single Al adatom on a freestanding 1T-SnS2 monolayer was studied in dielectric-dependent range-separated hybrid r2SCAN (remark: a further charge may be stable), where its stable charge state at midgap Fermi level equals 1 e, its most positive stable charge state equals 2 e and its smallest stable q (signed) equals -1 e.